V2MoB2 (space group P4/mbm) | DFT (r2SCAN) | real part of the dielectric function at 633 nm 7.3 | ε2 at 633 nm 25
V5Fe4Ru intermetallic (space group P4/mmm, #123) | DFT (r2SCAN) | real part of the dielectric function at 633 nm 5.5 | ε2 at 633 nm 21
Y8Sn3GeTe4 (space group R-3m, #166) | r2SCAN+rVV10 | real part of the dielectric function at 633 nm 5.6 | ε2 at 633 nm 11
Li2AgIn8 intermetallic (space group P4/mmm, #123) | DFT (r2SCAN) | real part of the dielectric function at 633 nm -31 | ε2 at 633 nm 18
RhCu3Al4 (space group P4/mmm) | DFT (r2SCAN) | real part of the dielectric function at 633 nm -11 | ε2 at 633 nm 25
lanthanum platinum germanide (LaPt2Ge) (space group Pnma, #62) | DFT (r2SCAN) | real part of the dielectric function at 633 nm 6.8 | ε2 at 633 nm 25
CaPd2GeSi (space group P4/nmm, #129) | DFT (r2SCAN) | real part of the dielectric function at 633 nm -12 | ε2 at 633 nm 10
V3Mn2Al intermetallic (space group P4mm, #99) | DFT (r2SCAN) | real part of the dielectric function at 633 nm 8.0 | ε2 at 633 nm 23
BiHfGe2O8 (space group I-4m2, #119) | DFT (r2SCAN) | real part of the dielectric function at 633 nm 4.5 | ε2 at 633 nm 1.2
SrMgAl4 intermetallic (space group P6/mmm, #191) | DFT (r2SCAN) | real part of the dielectric function at 633 nm -8.6 | ε2 at 633 nm 25
calcium lanthanum copper silicide (CaLaCuSi3) (space group Fmmm, #69) | DFT (r2SCAN) | real part of the dielectric function at 633 nm 9.1 | ε2 at 633 nm 17
Sr2ZnGa intermetallic (space group P4/mmm, #123) | DFT (r2SCAN) | real part of the dielectric function at 633 nm -7.0 | ε2 at 633 nm 13
C14 TiMn2 | DFT (r2SCAN) | real part of the dielectric function at 633 nm 2.4 | ε2 at 633 nm 27
titanium niobium telluride (Ti2NbTe) (space group P4/mmm, #123) | DFT (r2SCAN) | real part of the dielectric function at 633 nm 1.9 | ε2 at 633 nm 19
LaIr3Al2 intermetallic (space group P6/mmm, #191) | DFT (r2SCAN) | real part of the dielectric function at 633 nm -4.4 | ε2 at 633 nm 14
LaMg9Ga3 intermetallic (space group C2/m, #12) | DFT (r2SCAN) | real part of the dielectric function at 633 nm -22 | ε2 at 633 nm 25